Computed values

| Crystal | Space group | Functional | Remark | Formation energy per atom [eV per atom] |
|---|---|---|---|---|
| WVN | #156 | GGA-PBEsol | - | -0.57 |
| CdZn$_2$In$_2$O$_6$ | #160 | DFT-LDA | doubtful: it includes the strain energy of another functional's geometry | -1.54 |